First-principles data

When rhombohedral MgTi₆Pd₁₂ in #148 is calculated with r²SCAN, the mean Bader charge (Mg) is 1.61 e, the mean Bader charge (Ti) is 1.37 e and the mean Bader charge (Pd) is -0.82 e. We ran r²SCAN on tetragonal Cs₃ScF₆ in #128 and found that its mean Bader charge (Cs) is 0.92 e, its mean Bader charge (Sc) is 2.23 e and its mean Bader charge (F) is -0.83 e. We ran r²SCAN on tetragonal V₂NiIr₉ in #123 and found that its mean Bader charge (V) is 1.41 e, its mean Bader charge (Ni) is 0.38 e and its mean Bader charge (Ir) is -0.36 e. We ran r2SCAN+rVV10 on orthorhombic CsCuZrTe₂S in #63 and found that its mean Bader charge (Cs) is 0.77 e, its mean Bader charge (Cu) is 0.32 e, its mean Bader charge (Zr) is 1.91 e, its mean Bader charge (Te) is -0.93 e and its mean Bader charge (S) is -1.15 e. When orthorhombic Ba₂ZnAsP in #59 is calculated with r2SCAN+rVV10, the mean Bader charge (Ba) is 1.32 e, the mean Bader charge (Zn) is 0.34 e, the mean Bader charge (As) is -1.55 e and the mean Bader charge (P) is -1.44 e. When orthorhombic Ba₂PtGa₃ in #69 is calculated with r²SCAN, the mean Bader charge (Ba) is 1.25 e, the mean Bader charge (Pt) is -1.33 e and the mean Bader charge (Ga) is -0.39 e. We ran r2SCAN+rVV10 on In6GaBi2 in Amm2 and found that its mean Bader charge (In) is 0.16 e, its mean Bader charge (Ga) is -0.31 e and its mean Bader charge (Bi) is -0.34 e. We ran r²SCAN on orthorhombic Ac₂IF₅ in #71 and found that its mean Bader charge (Ac) is 2.46 e, its mean Bader charge (I) is -0.72 e and its mean Bader charge (F) is -0.84 e. We ran r²SCAN on orthorhombic TlH₂PO₃ in #33 and found that its mean Bader charge (Tl) is 0.82 e, its mean Bader charge (H) is 0.03 e, its mean Bader charge (P) is 3.65 e and its mean Bader charge (O) is -1.51 e. We ran r2SCAN+U on triclinic Mn₂FeSnO₆ in #1 and found that its mean Bader charge (Mn) is 1.70 e, its mean Bader charge (Fe) is 1.91 e, its mean Bader charge (Sn) is 2.52 e and its mean Bader charge (O) is -1.30 e. When C15H18N4O3 in P21 is calculated with r2SCAN+rVV10, the mean Bader charge (C) is 0.30 e, the mean Bader charge (H) is 0.05 e, the mean Bader charge (O) is -1.19 e and the mean Bader charge (N) is -0.44 e. We ran r2SCAN+rVV10 on Na3SmBr6 in R-3 and found that its mean Bader charge (Na) is 0.88 e, its mean Bader charge (Sm) is 2.04 e and its mean Bader charge (Br) is -0.78 e. We ran r²SCAN on V5Cr6Mn in Cmmm and found that its mean Bader charge (V) is 0.46 e, its mean Bader charge (Cr) is -0.32 e and its mean Bader charge (Mn) is -0.37 e. We ran r2SCAN+rVV10 on monoclinic KNaGe₂Br₆ in #15 and found that its mean Bader charge (K) is 0.86 e, its mean Bader charge (Na) is 0.89 e, its mean Bader charge (Ge) is 0.95 e and its mean Bader charge (Br) is -0.61 e. When LaGaGe in P3m1 is calculated with r²SCAN, the mean Bader charge (La) is 1.42 e, the mean Bader charge (Ga) is -0.40 e and the mean Bader charge (Ge) is -1.02 e. When Hf2ZrSn in Cmcm is calculated with r²SCAN, the mean Bader charge (Hf) is 0.30 e, the mean Bader charge (Zr) is 1.25 e and the mean Bader charge (Sn) is -1.85 e. When orthorhombic LaCuMg₂Se₄ in #63 is calculated with r²SCAN, the mean Bader charge (La) is 1.83 e, the mean Bader charge (Cu) is 0.34 e, the mean Bader charge (Mg) is 1.69 e and the mean Bader charge (Se) is -1.39 e. When ScCo6Ga6 in Immm is calculated with r²SCAN, the mean Bader charge (Sc) is 1.57 e, the mean Bader charge (Co) is -0.23 e and the mean Bader charge (Ga) is -0.04 e. When orthorhombic Sc₅Ga₂As in #38 is calculated with r²SCAN, the mean Bader charge (Sc) is 1.31 e, the mean Bader charge (Ga) is -2.26 e and the mean Bader charge (As) is -2.01 e. We ran r²SCAN on tetragonal EuScAs in #139 and found that its mean Bader charge (Eu) is 1.11 e, its mean Bader charge (Sc) is 0.94 e and its mean Bader charge (As) is -2.04 e. When tetragonal Y₂CrAuC in #123 is calculated with r²SCAN, the mean Bader charge (Y) is 1.76 e, the mean Bader charge (Cr) is 0.50 e, the mean Bader charge (Au) is -1.95 e and the mean Bader charge (C) is -2.07 e. When tetragonal LuZn₁₂ in #139 is calculated with r²SCAN, the mean Bader charge (Lu) is 1.58 e and the mean Bader charge (Zn) is -0.13 e. When Hf4C2BiSb in P-6m2 is calculated with r²SCAN, the mean Bader charge (Hf) is 1.67 e, the mean Bader charge (C) is -2.30 e, the mean Bader charge (Bi) is -0.96 e and the mean Bader charge (Sb) is -1.13 e. When triclinic C₆H₁₃N₃O₂S in #2 is calculated with r2SCAN+rVV10, the mean Bader charge (C) is 0.56 e, the mean Bader charge (H) is 0.15 e, the mean Bader charge (O) is -1.31 e, the mean Bader charge (N) is -1.32 e and the mean Bader charge (S) is 1.30 e. When AgCr2S4 in C2/m is calculated with r²SCAN, the mean Bader charge (Ag) is 0.58 e, the mean Bader charge (Cr) is 1.40 e and the mean Bader charge (S) is -0.84 e. We ran r²SCAN on monoclinic La₂Pt₂Cu in #12 and found that its mean Bader charge (La) is 1.55 e, its mean Bader charge (Pt) is -1.42 e and its mean Bader charge (Cu) is -0.26 e. When ZrTi3Ru2 in P4/mmm is calculated with r²SCAN, the mean Bader charge (Zr) is 0.00 e, the mean Bader charge (Ti) is 1.08 e and the mean Bader charge (Ru) is -1.62 e. When P4O7 in P21/c is calculated with r2SCAN+rVV10, the mean Bader charge (P) is 2.73 e and the mean Bader charge (O) is -1.56 e. When CoP2O7 in P21/c is calculated with r2SCAN+U, the mean Bader charge (Co) is 1.83 e, the mean Bader charge (P) is 3.88 e and the mean Bader charge (O) is -1.37 e. When tetragonal Y₃Mo₂N₆ in #139 is calculated with r²SCAN, the mean Bader charge (Y) is 2.02 e, the mean Bader charge (Mo) is 1.91 e and the mean Bader charge (N) is -1.65 e. When monoclinic KNa₂In₃I₆ in #12 is calculated with r2SCAN+rVV10, the mean Bader charge (K) is 0.81 e, the mean Bader charge (Na) is 0.87 e, the mean Bader charge (In) is 0.64 e and the mean Bader charge (I) is -0.74 e. When hexagonal ZrV₃S₆ in #182 is calculated with r²SCAN, the mean Bader charge (Zr) is 2.10 e, the mean Bader charge (V) is 1.40 e and the mean Bader charge (S) is -1.05 e.